Simulation summary

Calculations on Ti2GeO6 in C222 with revPBE (remark: doubtful: the cell and its end members may not have kept one structure) yield an energy of mixing from TiO2 and GeO2 in the P6222 structure of -20.81 meV/atom. Calculations on the orthorhombic LaMnSi2(001) surface in Cmcm (film 8.1 angstroms in thickness) with PBE yield a surface energy of 1.35 J/m².